Computed values

| crystal | space group | system | theory | remark | result |
|---|---|---|---|---|---|
| Ni3Cu3InSn | Pmm2 | - | r²SCAN | - | calculated electronic band gap 0.0 eV |
| ordered Ge<sub>0.375</sub>Si<sub>0.625</sub> | Pmm2 | - | PET-OMat-S (machine-learned potential) | - | Debye temperature from elastic constants 468.2 K |
| TiP-type HfP | - | - | rSCAN | doubtful: it includes the strain energy of another functional's geometry | heat of formation -1.5 eV/atom |
| Be | P6<sub>3</sub>/mmc | +1.6% biaxial strain in the (0001) plane | PBE | - | density of electronic states g(E) within roughly 0.2 eV on either side of the Fermi level 0.061 states/eV per atom; strain energy per atom 4.735 meV atom⁻¹; average in-plane normal stress (+ tensile, − compressive) 5.830 GPa |
| TaSi<sub>4</sub>C<sub>5</sub> | R3m | - | PBE | - | V/N 11 Å3/atom |
| TiNbAl6 | C2/m | +2% biaxial strain in the (100) plane, other dimensions held | PBE | - | density of electronic states g(E) within roughly 0.2 eV on either side of the Fermi level 0.347 states/eV per atom |
| PbZnSnSe<sub>4</sub> | I-4 | - | PET-OMAD-S (machine-learned potential) | - | V/N 30 Å3/atom |
| AgBiSe<sub>2</sub> | I4<sub>1</sub>/amd | - | PBE | doubtful: it includes the strain energy of another functional's geometry | energy relative to the P4/mmm phase -47.32 meV atom⁻¹ |
| Zr<sub>8</sub>CN<sub>3</sub> | C222 | at 4 GPa | PBEsol | - | V/N 16 Å3/atom |
| TiPtNi<sub>2</sub>Si<sub>4</sub> | Pm | at 5 GPa | LDA | - | calculated electronic band gap 0.0 eV |
| ScAlP<sub>2</sub> | P3m1 | - | PBE | - | electron effective mass 0.87 m0 |
| BaReO<sub>3</sub> | Pm-3m | +1.5% biaxial strain in the (111) plane, other dimensions held | MACE-MPA-0 (machine-learned potential) | - | strain energy per atom 6.745 meV atom⁻¹; average in-plane normal stress (+ tensile, − compressive) 5.172 GPa |
| SnSiO4 | P21 | - | HSE06 | - | calculated electronic band gap 5.0 eV |
| Pb<sub>2</sub>LaNbO<sub>6</sub> | Pmm2 | - | rVV10 | doubtful | orientationally averaged effective hole mass (harmonic average) 1.175 m0 |
| SmSbTe | P4/nmm | +3% biaxial strain in the (110) plane, other dimensions held | PBE | - | magnetic moment per atom 1.8 μB per atom |
| Al<sub>5</sub>InTe<sub>3</sub>Se<sub>3</sub> | - | two-dimensional crystal, +4% biaxial strain in its plane | PBEsol | - | electron effective mass 0.21 m0 |